{"compound": "NbW₂Mo₉", "space_group": "Immm, #71", "system": "biaxial ε∥ = +0.75%, (010) plane", "method": "DFT (r2SCAN)", "longest distance from W to its first shell of neighbours [Å]": 2.761, "strain normal to the (010) plane [%]": -0.660}
{"compound": "Ba₃Sc₂O₆", "space_group": "I4/mmm, #139", "method": "DFT (r2SCAN)", "remark": "without LO-TO splitting", "top optical phonon [cm-1]": 637}
{"compound": "ThTeF₂", "space_group": "Pmmn, #59", "system": "uniaxial [001] strain of -1.6%", "method": "Hartree-Fock", "lowest optical phonon at the zone centre (negative if imaginary) [cm⁻¹]": 63.36}
{"compound": "Hf₄NbVC₆", "space_group": "C2/m, #12", "method": "WC", "remark": "doubtful: it includes the strain energy of another functional's geometry", "energy of formation [eV/atom]": -0.8}
{"compound": "Au₄Ag₂ZnCd", "space_group": "I4/mmm, #139", "system": "+3% [110] uniaxial strain, lateral dimensions fixed", "method": "LDA (VWN)", "density of states within about 0.2 eV of the Fermi level [states/eV per atom]": 0.300}
{"compound": "Mo3TeS8", "space_group": "R-3m", "method": "rVV10", "remark": "doubtful: the cell and its end members may not have kept one structure", "energy of mixing from TeS2 and MoS2 in the R-3m structure [meV/atom]": 144.5}
{"compound": "TiMoNi", "space_group": "Fmmm", "method": "optPBE-vdW", "calculated band gap [eV]": 0.0}
{"compound": "ordered In₀.₅Ga₀.₅N", "space_group": "P4̄m2, #115", "method": "DFT (PBEsol)", "highest zone-centre vibration of the computed cell [cm⁻¹]": 610.9, "energy of mixing from GaN and InN in the F-43m structure [meV/atom]": 46.85}
{"compound": "Ca3P2", "space_group": "P-3m1", "method": "AFQMC", "cohesive energy [eV/atom]": 3.715}
{"compound": "YSc₃In₂N₆", "space_group": "P3m1, #156", "system": "biaxial ε∥ = +4.5%, (101̄0) plane", "method": "PET-OMat-S (machine-learned potential)", "energy relative to the unstrained cell [meV/atom]": 52.46, "mean in-plane stress, positive in tension [GPa]": 13.55}
{"compound": "AgRb₂GaF₆", "space_group": "P3̄m1, #164", "method": "DFT (r2SCAN)", "lowest optical phonon at the zone centre (negative if imaginary) [cm⁻¹]": 48.38, "mean electronic relative permittivity": 2.049, "long-wavelength refractive index (mean over directions)": 1.431, "birefringence (extraordinary less ordinary index)": 0.041}
{"compound": "Na₂Ga₂OSe₃", "space_group": "C2, #5", "system": "uniaxial [010] strain of -1%", "method": "DFT (PBEsol)", "energy relative to the unstrained cell [meV/atom]": 0.283, "uniaxial stress, positive in tension [GPa]": -0.401}